{"compound": "La4Ni3Ru", "space_group": "Pmm2", "method": "r2SCAN", "5d-projected electron count per La site in the occupied bands": 2.3, "centre of gravity of the occupied La 5d states with respect to the Fermi energy [eV]": -1.98, "4f-projected electron count per La site in the occupied bands": 0.2, "centre of gravity of the occupied La 4f states with respect to the Fermi energy [eV]": -1.49, "3d-projected electron count per Ni site in the occupied bands": 8.9, "centre of gravity of the occupied Ni 3d states with respect to the Fermi energy [eV]": -1.80}
{"compound": "Mg3AgIn4", "space_group": "C2/m", "method": "r2SCAN", "Fermi-level DOS projected onto Ag 4d orbitals (per eV per Ag atom)": 0.031, "Fermi-level DOS projected onto In 5s orbitals (per eV per In atom)": 0.12, "Fermi-level DOS projected onto In 5p orbitals (per eV per In atom)": 0.43}
{"compound": "YAcNpO6", "space_group": "P-31c", "method": "r2SCAN", "ΔH_f [eV atom⁻¹]": -3.51}
{"compound": "CuAg4Au4", "space_group": "I4/mmm", "method": "r2SCAN", "11 component of the elastic stiffness tensor in Voigt notation [GPa]": 178, "12 component of the elastic stiffness tensor in Voigt notation [GPa]": 95.2, "13 component of the elastic stiffness tensor in Voigt notation [GPa]": 119, "33 component of the elastic stiffness tensor in Voigt notation [GPa]": 148, "44 component of the elastic stiffness tensor in Voigt notation [GPa]": 42.3, "66 component of the elastic stiffness tensor in Voigt notation [GPa]": 17.0}